Ni₃Se₄ (trinickel tetraselenide) [R3̄m], keeping the Pt₃Se₄ lattice by rev-vdW-DF2 → mean nearest-neighbour distance 2.419 angstrom, average Ni-site bond length (6 nearest neighbors) 2.465 angstrom
Sr₂Ca₂AsBiO [I4mm], (110) biaxial strain, ε = -3% by PET-OMat-S+D3(BJ) (machine-learned potential) → cell volume per atom 25 Å³ per atom
In₃GaNAs₃ [R3m], under 4 GPa by GFN1-xTB (tight binding) → cell volume per atom 22 Å³ per atom
Ca₂Ir₄ZnGa₃ [P4̄m2] by PET-OMAD-S (machine-learned potential) → cell volume per atom 18 Å³ per atom
ordered Mg₀.₂₅Zn₀.₇₅O [Pmc2₁], strained +3% in shear between [010] and [001] by r²SCAN+D4 → hole effective mass (harmonic mean over directions) 0.882 m_e, E_strained − E_unstrained 1.433 meV atom⁻¹, tangential stress 1.278 GPa
SrPbPBr [Pmm2] by rVV10 → lowest zone-center optical phonon frequency (negative if imaginary) -31.03 cm⁻¹
TiCoCu [I4mm] by PBEsol+DMFT → largest lasting magnetic moment of any d shell in the paramagnetic regime 0.370 Bohr magnetons, maximum instantaneous local moment of a d shell 1.619 Bohr magnetons, m*/m_band 1.472
CS2 [P42/mnm], at 4 GPa by r²SCAN+D3(BJ) → cell volume per atom 20 Å³ per atom